CH3CHCH2 adsorbate on (021)-oriented C49 TiSi2 terminated by its Si plane (lattice constants a < c < b) / RPBE//rev-vdW-DF2 (remark: the same calculation in rev-vdW-DF2 missed its lab check) / adsorption energy (negative if bound): -0.30 eV / formation energy (against CH4(g) and H2(g)): 2.74 eV
adsorbed CH3NCH2 on Si-terminated TaSi2(10-12) / r2SCAN+rVV10//rev-vdW-DF2 (remark: the same calculation in rev-vdW-DF2 missed its lab check) / adsorption energy (negative if bound): -2.09 eV / formation energy (against CH4(g), NH3(g) and H2(g)): 1.40 eV
RuCp2 adsorbed on bare Cu2O(111), molecularly adsorbed at 0.81 per nm² / r2SCAN+rVV10 (remark: not checked against measurements) / adsorption energy (negative if bound): -1.19 eV
SiPh(OMe)3 adsorbed on amorphous SiO2 with 4.1 F per nm², molecularly adsorbed at 0.69 per nm² / RPBE-D3//r2SCAN+rVV10 (remark: not checked against measurements; one small patch, and a learned potential made the glass; the surface is metastable, as it has a lower form) / adsorption energy (negative if bound): -0.71 eV
TiBr4 on the bare (101) surface of anatase TiO2, molecularly adsorbed at 0.86 per nm² / RPBE-D3//r2SCAN+rVV10 (remark: not checked against measurements) / adsorption energy (negative if bound): -0.92 eV
SiMe3Cl adsorbed on bare Ge(100), with buckled dimers (p(2×2)), molecularly adsorbed at 0.78 per nm² / RPA+rSE@PBEsol//r2SCAN+rVV10 (remark: not checked against measurements) / adsorption energy (negative if bound): -0.57 eV
ZrCl4 on Si(100)-(2×1) where every dimer carries one OH on one atom and one H on the other, the OH always on the same side of the row, molecularly adsorbed at 0.85 per nm² / r2SCAN+rVV10 (remark: not checked against measurements) / adsorption energy (negative if bound): -1.25 eV
HfCl4 adsorbate on dimerized Si0.5Ge0.5(100), 2×1 reconstruction, every dimer atom carrying exactly one Cl, molecularly adsorbed at 0.82 per nm² / RPA@PBEsol//r2SCAN+rVV10 (remark: not checked against measurements; one random arrangement of the alloy) / adsorption energy (negative if bound): -0.30 eV
SiH2(NEt2)2 adsorbed on amorphous Al2O3 with 7.2 OH per nm², molecularly adsorbed at 0.45 per nm² / HSE06-D3//r2SCAN+rVV10 (remark: not checked against measurements; one small patch, and a learned potential made the glass; the surface is metastable, as it has a lower form) / adsorption energy (negative if bound): -1.35 eV
SiBr4 on amorphous HfO2 with 6.7 OH/nm², molecularly adsorbed at 0.84 per nm² / rev-vdW-DF2//r2SCAN+rVV10 (remark: not checked against measurements; one small patch, and a learned potential made the glass; at best metastable, as a reacted form is lower in r2SCAN+rVV10) / adsorption energy (negative if bound): -1.23 eV
N2 adsorbed on Rh(211) / optB88-vdW//rev-vdW-DF2 (remark: the same calculation in rev-vdW-DF2 missed its lab check) / adsorption energy (negative if bound): -0.82 eV / formation energy (against NH3(g) and H2(g)): 0.73 eV
NH3 adsorbed on Ru(0001), with a quarter layer of O in hcp hollows (2×2), coverage 0.99 per nm², intact / vdW-DF2 (remark: not checked against measurements) / adsorption energy (negative if bound): -1.20 eV
Hf(OiPr)4 adsorbed on bare TiN(100), molecularly adsorbed at 0.56 per nm² / rev-vdW-DF2 (remark: the same calculation in r2SCAN+rVV10 missed its lab check; counts from the monomer, though the vapour can be largely dimers) / adsorption energy (negative if bound): -3.39 eV
Mo((CH3)3CN)2(N(CH3)2)2 adsorbed on Mo(110) precovered with 9.1 H per nm², cell cross-section 1.75 nm^2 / r2SCAN+rVV10//rev-vdW-DF2 (remark: the same calculation in rev-vdW-DF2 missed its lab check on clean surfaces) / adsorption energy (negative if bound): -4.80 eV / change in adsorption energy from the clean surface (positive if weaker): 0.48 eV
AlH2(N,N′-dimethylacetamidinate) adsorbed on Al/Co-terminated CoAl(110), Me-amd: N,N'-dimethylacetamidinate / RPBE//rev-vdW-DF2 (remark: the same calculation in rev-vdW-DF2 missed its lab check) / adsorption energy (negative if bound): -2.82 eV / formation energy (against Al(s), CH4(g), NH3(g) and H2(g)): 2.17 eV
ZrCp(NMe2)3 adsorbed on hydroxylated wurtzite ZnO(10-10), with 3.0 terminal OH, 3.0 bridging OH and 3.0 H2O per nm², molecularly adsorbed at 0.75 per nm² / rev-vdW-DF2//r2SCAN+rVV10 (remark: not checked against measurements; at best metastable, as a reacted form is lower in r2SCAN+rVV10) / adsorption energy (negative if bound): -0.77 eV